According to r2SCAN, the rhombohedral Zr₂Ti₆CrMn₆Fe₉ (213̄1) surface in R3̄m has a surface energy of 2.45 J/m2. At the r2SCAN level, the (110) face of monoclinic ThC (thorium(IV) carbide) in C2/m shows a surface energy of 1.08 J/m2. According to r2SCAN+rVV10, the (110) surface of GaSe in P42/ncm has a surface energy of 0.47 J/m2. At the r2SCAN+rVV10 level, the triclinic C₃₀H₁₀O₂N₁₀S₁₂ (011̄) surface in P1̄ shows a surface energy of 0.18 J/m2. At the r2SCAN+rVV10 level, the (101) surface of CsEuMgF6 in Imma shows a surface energy of 0.48 J/m2. According to r2SCAN, the Fe₂AlB₂ MAB phase (041) surface has a surface energy of 2.25 J/m2. At the r2SCAN level, the rhombohedral K₂GeSiB₆ (011̄8) surface in R3m (remark: may be polar) shows a surface energy of 1.27 J/m2. At the r2SCAN level, the monoclinic Nb₈Mn₁₂Be₃Al (100) surface in P2/m shows a surface energy of 2.44 J/m2. According to r2SCAN, the monoclinic BaKr₂F₆ (112) surface in C2/m has a surface energy of 0.15 J/m2. At the r2SCAN level, the cubic ScMgCu₄ (210) surface in F4̄3m shows a surface energy of 1.68 J/m2. According to r2SCAN, the (100) surface of CdZnS2 in Pna21 has a surface energy of 0.45 J/m2. At the r2SCAN level, the (110) face of monoclinic V₃O₇ (trivanadium heptaoxide) in C2/c (remark: may be polar) shows a surface energy of 0.59 J/m2. According to r2SCAN, the rhombohedral Ba₂MgIrO₆ (112̄0) surface in R3̄m has a surface energy of 1.01 J/m2. At the r2SCAN level, the δ-dinickel silicide (210) surface (no spin) shows a surface energy of 1.88 J/m2. According to r2SCAN, the NASICON-type LTP (011̄2) surface has a surface energy of 0.73 J/m2. According to r2SCAN+rVV10, the trigonal GeAt₂ (101̄3) surface in P3̄m1 has a surface energy of 0.24 J/m2. According to r2SCAN, the hexagonal NbWFe₄ (101̄2) surface in P6₃mc has a surface energy of 2.93 J/m2. At the r2SCAN level, the monoclinic AgHg₆InSi₄O₄F₂₄ (113̄) surface in C2 shows a surface energy of 0.39 J/m2. At the r2SCAN level, the hexagonal ZrTiMn₃Si (202̄3) surface in P6₃mc shows a surface energy of 2.13 J/m2. According to r2SCAN, the (110) surface of NaAlTe2 in Pmc21 has a surface energy of 0.25 J/m2. According to r2SCAN, the (221) surface of Fe9Ni2Pt5 in P4/mmm has a surface energy of 2.03 J/m2. At the r2SCAN level, the hexagonal Co₂BeGe (112̄0) surface in P6̄m2 shows a surface energy of 0.83 J/m2. According to r2SCAN, the rhombohedral CaMgZr₂N₄ (011̄8) surface in R3̄m has a surface energy of 1.14 J/m2. At the r2SCAN level, the tetragonal Ba₄Mn₂TaSbO₁₁F (110) surface in I4mm shows a surface energy of 1.12 J/m2.